| Compound | Symmetry | Functional | Effective mass of electrons [m₀] |
|---|---|---|---|
| SrMn2F6 | #162 | r²SCAN+U | 0.54 |